DFT results

At the r²SCAN level, Cu$_{2}$In$_{5}$Sr (space group Immm) shows an unscreened Drude plasma frequency ħω_p of 4.99 eV, a lowest principal unscreened plasma frequency of 4.33 eV, a lowest plasmon energy of 11.46 eV, a plasmonic quality factor −ε$_{1}$/ε$_{2}$ at 633 nm of 0.64, a total solar absorptance of an opaque surface of 30 % and a visible transmittance T$_{vis}$ at a film thickness of 10 nm of 16 %.
According to r²SCAN, GaLaPt$_{2}$ (space group Pnma) has an unscreened Drude plasma frequency ħω_p of 3.34 eV, a lowest principal unscreened plasma frequency of 3.03 eV, a lowest plasmon energy of 12.20 eV, a plasmonic quality factor −ε$_{1}$/ε$_{2}$ at 633 nm of 0.03, a total solar absorptance of an opaque surface of 43 % and a visible transmittance T$_{vis}$ at a film thickness of 10 nm of 23 %.
According to r2SCAN+rVV10, Sb$_{2}$SrZn (space group P4/nmm) has an unscreened Drude plasma frequency ħω_p of 4.45 eV, a lowest principal unscreened plasma frequency of 0.65 eV, a lowest plasmon energy of 12.98 eV, a total solar absorptance of an opaque surface of 52 %, a visible transmittance T$_{vis}$ at a film thickness of 10 nm of 51 % and a width of the hyperbolic frequency range of 1.23 eV.
According to r²SCAN, Pt$_{3}$ScZn$_{2}$ (space group P4/mmm) has an unscreened Drude plasma frequency ħω_p of 4.68 eV, a lowest principal unscreened plasma frequency of 4.55 eV, a plasmonic quality factor −ε$_{1}$/ε$_{2}$ at 633 nm of 0.36, a total solar absorptance of an opaque surface of 39 %, a visible transmittance T$_{vis}$ at a film thickness of 10 nm of 24 % and a width of the hyperbolic frequency range of 0.00 eV.
According to r²SCAN, MgPt2P (space group Pnma) has an unscreened Drude plasma frequency ħω_p of 2.90 eV, a lowest principal unscreened plasma frequency of 1.66 eV, a lowest plasmon energy of 20.41 eV, a total solar absorptance of an opaque surface of 51 %, a visible transmittance T$_{vis}$ at a film thickness of 10 nm of 35 % and a width of the hyperbolic frequency range of 0.00 eV.
According to r²SCAN, GaSiSr (space group Pmmm) has an unscreened Drude plasma frequency ħω_p of 3.85 eV, a lowest principal unscreened plasma frequency of 2.84 eV, a lowest plasmon energy of 12.81 eV, a total solar absorptance of an opaque surface of 57 %, a visible transmittance T$_{vis}$ at a film thickness of 10 nm of 37 % and a width of the hyperbolic frequency range of 0.00 eV.
At the r²SCAN level, Ag$_{4}$Al$_{4}$La$_{3}$ (space group Immm) shows an unscreened Drude plasma frequency ħω_p of 3.67 eV, a lowest principal unscreened plasma frequency of 2.86 eV, a lowest plasmon energy of 11.80 eV, a plasmonic quality factor −ε$_{1}$/ε$_{2}$ at 633 nm of 0.23, a total solar absorptance of an opaque surface of 40 % and a visible transmittance T$_{vis}$ at a film thickness of 10 nm of 37 %.
According to r²SCAN, Ba2Cu5Zn5 (space group Pmmm) has an unscreened Drude plasma frequency ħω_p of 5.36 eV, a lowest principal unscreened plasma frequency of 4.18 eV, a lowest plasmon energy of 10.08 eV, a plasmonic quality factor −ε$_{1}$/ε$_{2}$ at 633 nm of 0.92, a total solar absorptance of an opaque surface of 28 % and a visible transmittance T$_{vis}$ at a film thickness of 10 nm of 36 %.
According to r²SCAN, CuZn$_{2}$Zr$_{3}$ (space group P4/mmm) has an unscreened Drude plasma frequency ħω_p of 3.19 eV, a lowest plasmon energy of 14.94 eV, a total solar absorptance of an opaque surface of 45 %, a visible transmittance T$_{vis}$ at a film thickness of 10 nm of 22 %, a width of the hyperbolic frequency range of 0.00 eV and an average imaginary part of the interband relative permittivity (800–2500 nm) of 32.
At the r²SCAN level, La$_{2}$PtRh$_{3}$ (space group R$\bar{3}$m) shows an unscreened Drude plasma frequency ħω_p of 3.47 eV, a lowest plasmon energy of 10.60 eV, a plasmonic quality factor −ε$_{1}$/ε$_{2}$ at 633 nm of 0.32, a total solar absorptance of an opaque surface of 39 %, a visible transmittance T$_{vis}$ at a film thickness of 10 nm of 21 % and a width of the hyperbolic frequency range of 0.00 eV.
According to r²SCAN, IrPtTi$_{6}$ (space group Pm$\bar{3}$) has an unscreened Drude plasma frequency ħω_p of 3.22 eV, a lowest plasmon energy of 13.49 eV, a plasmonic quality factor −ε$_{1}$/ε$_{2}$ at 633 nm of 0.30, a total solar absorptance of an opaque surface of 38 %, a visible transmittance T$_{vis}$ at a film thickness of 10 nm of 20 % and an average imaginary part of the interband relative permittivity (800–2500 nm) of 52.
According to r²SCAN, CInTa$_{2}$ (space group P6$_{3}$/mmc) has an unscreened Drude plasma frequency ħω_p of 4.56 eV, a lowest principal unscreened plasma frequency of 3.22 eV, a lowest plasmon energy of 18.78 eV, a total solar absorptance of an opaque surface of 47 %, a visible transmittance T$_{vis}$ at a film thickness of 10 nm of 27 % and a width of the hyperbolic frequency range of 0.00 eV.
At the r²SCAN level, AgAlMgSc (space group F$\bar{4}$3m) shows an unscreened Drude plasma frequency ħω_p of 5.23 eV, a lowest plasmon energy of 12.52 eV, a plasmonic quality factor −ε$_{1}$/ε$_{2}$ at 633 nm of 0.21, a total solar absorptance of an opaque surface of 42 %, a visible transmittance T$_{vis}$ at a film thickness of 10 nm of 36 % and an average imaginary part of the interband relative permittivity (800–2500 nm) of 24.
According to r²SCAN, TiPt6Cu5 (space group Cmmm) has an unscreened Drude plasma frequency ħω_p of 5.25 eV, a lowest principal unscreened plasma frequency of 5.01 eV, a plasmonic quality factor −ε$_{1}$/ε$_{2}$ at 633 nm of 0.10, a total solar absorptance of an opaque surface of 34 %, a visible transmittance T$_{vis}$ at a film thickness of 10 nm of 16 % and a width of the hyperbolic frequency range of 0.00 eV.
At the r²SCAN level, Ca$_{4}$InSn$_{3}$ (space group Pmm2) shows an unscreened Drude plasma frequency ħω_p of 2.35 eV, a lowest principal unscreened plasma frequency of 0.92 eV, a lowest plasmon energy of 11.88 eV, a total solar absorptance of an opaque surface of 56 %, a visible transmittance T$_{vis}$ at a film thickness of 10 nm of 24 % and a width of the hyperbolic frequency range of 0.58 eV.
According to r²SCAN, Sr2MgPd2 (space group C2/m) has an unscreened Drude plasma frequency ħω_p of 3.17 eV, a lowest principal unscreened plasma frequency of 2.93 eV, a lowest plasmon energy of 6.58 eV, a plasmonic quality factor −ε$_{1}$/ε$_{2}$ at 633 nm of 0.56, a total solar absorptance of an opaque surface of 40 % and a visible transmittance T$_{vis}$ at a film thickness of 10 nm of 42 %.
At the r²SCAN level, AsC$_{2}$SSc$_{4}$ (space group P$\bar{6}$m2) shows an unscreened Drude plasma frequency ħω_p of 3.64 eV, a lowest principal unscreened plasma frequency of 0.25 eV, a lowest plasmon energy of 19.08 eV, an interband absorption edge of 0.40 eV, a total solar absorptance of an opaque surface of 57 % and a visible transmittance T$_{vis}$ at a film thickness of 10 nm of 35 %.
At the r²SCAN level, BaS$_{4}$Zr$_{2}$ (space group Cmcm) shows an unscreened Drude plasma frequency ħω_p of 1.82 eV, a lowest principal unscreened plasma frequency of 0.97 eV, a lowest plasmon energy of 12.95 eV, a total solar absorptance of an opaque surface of 67 %, a visible transmittance T$_{vis}$ at a film thickness of 10 nm of 54 % and a width of the hyperbolic frequency range of 0.52 eV.
At the r²SCAN level, CuLaNi (space group P$\bar{6}$m2) shows an unscreened Drude plasma frequency ħω_p of 3.99 eV, a lowest principal unscreened plasma frequency of 3.67 eV, a lowest plasmon energy of 11.30 eV, a plasmonic quality factor −ε$_{1}$/ε$_{2}$ at 633 nm of 0.15, a total solar absorptance of an opaque surface of 40 % and a visible transmittance T$_{vis}$ at a film thickness of 10 nm of 21 %.
According to r²SCAN, Ba$_{2}$Ga$_{2}$Rh (space group C2/m) has an unscreened Drude plasma frequency ħω_p of 2.72 eV, a lowest principal unscreened plasma frequency of 1.77 eV, a lowest plasmon energy of 10.20 eV, a plasmonic quality factor −ε$_{1}$/ε$_{2}$ at 633 nm of 0.26, a total solar absorptance of an opaque surface of 44 % and a visible transmittance T$_{vis}$ at a film thickness of 10 nm of 34 %.
At the r²SCAN level, Ta (space group P$\bar{4}$2$_{1}$m) shows an unscreened Drude plasma frequency ħω_p of 1.75 eV, a lowest principal unscreened plasma frequency of 1.66 eV, a lowest plasmon energy of 21.83 eV, a plasmonic quality factor −ε$_{1}$/ε$_{2}$ at 633 nm of 0.05, a total solar absorptance of an opaque surface of 36 % and a visible transmittance T$_{vis}$ at a film thickness of 10 nm of 16 %. In the lab, Ta (Im-3m) shows a plasma energy of 6.2 eV.
According to r²SCAN, B$_{4}$HfIr$_{3}$ (space group P6$_{3}$/m) has an unscreened Drude plasma frequency ħω_p of 3.01 eV, a lowest principal unscreened plasma frequency of 2.37 eV, a total solar absorptance of an opaque surface of 52 %, a visible transmittance T$_{vis}$ at a film thickness of 10 nm of 22 %, a width of the hyperbolic frequency range of 0.00 eV and an average imaginary part of the interband relative permittivity (800–2500 nm) of 20.
At the r²SCAN level, Au$_{6}$MgZn$_{6}$ (space group P6/mmm) shows an unscreened Drude plasma frequency ħω_p of 6.13 eV, a lowest principal unscreened plasma frequency of 5.76 eV, a plasmonic quality factor −ε$_{1}$/ε$_{2}$ at 633 nm of 0.99, a total solar absorptance of an opaque surface of 23 %, a visible transmittance T$_{vis}$ at a film thickness of 10 nm of 20 % and a width of the hyperbolic frequency range of 0.00 eV.
At the r²SCAN level, Au$_{2}$Pd$_{6}$Sc (space group P4$_{2}$/mnm) shows an unscreened Drude plasma frequency ħω_p of 4.33 eV, a lowest principal unscreened plasma frequency of 3.72 eV, a plasmonic quality factor −ε$_{1}$/ε$_{2}$ at 633 nm of 0.12, a total solar absorptance of an opaque surface of 39 %, a visible transmittance T$_{vis}$ at a film thickness of 10 nm of 25 % and a width of the hyperbolic frequency range of 0.00 eV.